Calculated properties

When MoW$_2$Si$_6$ (space group C222) is calculated with PET-OMAD-S (machine-learned potential), the formation energy is -0.45 eV per atom.